Calculated properties

crystal & method & remark & one-step enthalpy of the transition state relative to the reactants at 298 K [kJ/mol] \\
\hline
gas-phase reaction InMe2(iBu) → InHMe2 + Me2C=CH2 & ωB97M(2)//PBE0-D3(BJ) & not checked against measurements & 132.6 \\